Calculated properties

[r²SCAN] Ru₄Cu₃PrO₁₂(100) surface [Im3̄, No. 204], terminated by Cu (out of PrCu₃O₄), with 2 O beneath: vacuum work function = 4.32 eV
[r²SCAN] PtPdIrRu(100) surface [P4mm, No. 99], terminated by a half-occupied layer of RuPd, with IrPt beneath: vacuum work function = 4.77 eV
[r²SCAN] Pd₆Te(101̄1) surface [R3̄m, No. 166], terminated by a half-occupied layer of Te, with Pd beneath: vacuum work function = 4.75 eV
[r²SCAN] Sn₂NiCa(001) surface [Cmcm, No. 63], Sn-terminated, with CaNi beneath: vacuum work function = 4.15 eV
[r²SCAN] YGe(001) surface [Pnma, No. 62], Y-terminated, with Ge beneath: vacuum work function = 3.21 eV
[r²SCAN] A15 IrNb₃(111) surface, Ir-terminated, with 3 Nb beneath: vacuum work function = 3.88 eV
[r²SCAN+U] RuNiSrO₆(111̄) surface [C2, No. 5], terminated by 1.5 O (out of 2 O), with Ru beneath: vacuum work function = 5.52 eV
[r²SCAN] ScFe4Al [F-43m], (111) surface, ending in half a plane of Fe over Al: vacuum work function = 4.02 eV
[r²SCAN] NiAs-type rhodium monotelluride(101̄0) surface, Te-terminated, with 2 Rh beneath: vacuum work function = 4.75 eV
[r²SCAN] CoNiAsO₆(101̄0) surface [P3̄1c, No. 163], terminated by AsO₂ (out of CoAsO₄), with CoO₂ (out of CoAsO₄) and Ni₂O₄ beneath: vacuum work function = 7.11 eV
[r²SCAN+rVV10] LaSbTe [P4/nmm], (001) surface, ending in Te over La: vacuum work function = 5.53 eV
[r²SCAN] Rh₂LaSi₂N(101) surface [I4/mmm, No. 139], Rh-terminated, with Si beneath: vacuum work function = 4.71 eV
[r²SCAN] InAg₂PtSc₄(101̄1) surface [R3̄m, No. 166], In-terminated, with Sc beneath: vacuum work function = 4.01 eV
[r²SCAN] RuSm₃(100) surface [Pnma, No. 62], terminated by 2 Sm, with Ru beneath: vacuum work function = 2.71 eV
[r²SCAN+rVV10] ordered Y₃GeTe₁.₅S₀.₅(100) surface [C2/m, No. 12], Y-terminated, with GeTe beneath: vacuum work function = 3.43 eV
[r²SCAN] PdEuH₃(110) surface [Pm3̄m, No. 221], terminated by a half-occupied layer of H, with EuPdH beneath: vacuum work function = 3.36 eV
[r²SCAN] AgMg₂Ca(010) surface [Cmcm, No. 63], Ca-terminated, with 2 Mg beneath: vacuum work function = 2.81 eV
[r²SCAN] BaPtZnSn2 [P4/nmm], (001) surface, ending in Pt over 2 Sn: vacuum work function = 4.94 eV
[r²SCAN] YRh4ZnIn2 [P4/mmm], (100) surface, ending in YRh2In over Rh2ZnIn: vacuum work function = 3.89 eV
[r²SCAN+rVV10] Ba3SnO [Imma], (011) surface, ending in Ba over O: vacuum work function = 2.01 eV
[r²SCAN] Nb₃CoS₆(101̄1) surface [P6₃22, No. 182], S-terminated, with Nb, S, S, Nb, S and Co beneath: vacuum work function = 4.51 eV
[r²SCAN] Ba2Cu3O4Cl2 [I4/mmm], (101) surface, ending in Ba over O2Cl: vacuum work function = 3.37 eV
[r²SCAN] Ni₂BiSr₅O₁₀(103) surface [I4/mmm, No. 139], O-terminated, with Sr beneath: vacuum work function = 4.21 eV
[r²SCAN] NbSiP(101) surface [P4/nmm, No. 129], P-terminated, with Si beneath: vacuum work function = 5.09 eV